Simulation summary

cassiterite (tin dioxide), Cl_O; HSE06; distance from the Cl atom to its nearest neighbour, Sn (charge +1): 2.36 Å; displacement of the Cl atom from the lattice site (charge +1): 0.30 Å